First-principles data

At the r2SCAN+rVV10 shifted to the HSE06 gap level, C4H8ClN3O (space group P21/c) shows a direct absorption onset at α = 1 μm⁻¹ of 5.46 eV, a calculated energy difference ΔE (absorption onset minus band gap) of 0.05 eV, a direct absorption onset at α = 10 μm⁻¹ of 5.67 eV, an optical absorption coefficient for vertical transitions at a wavelength of 589 nm of 0.00 per μm and a maximum theoretical PV efficiency for a 0.5-micrometer-thick absorber (direct absorption only) of 0.0 %.

At the r2SCAN+rVV10 shifted to the HSE06 gap level, orthorhombic C₅H₉NO₂ (space group #19) shows a direct absorption onset at α = 1 μm⁻¹ of 6.90 eV, a calculated energy difference ΔE (absorption onset minus band gap) of 0.08 eV, a direct absorption onset at α = 10 μm⁻¹ of 7.67 eV, an optical absorption coefficient for vertical transitions at a wavelength of 589 nm of 0.00 per μm and a maximum theoretical PV efficiency for a 0.5-micrometer-thick absorber (direct absorption only) of 0.0 %.